Computed values

CaZrSn₂O₇ (#5) was studied in DFT-r2SCAN, where its electron band mass equals 0.49 m0.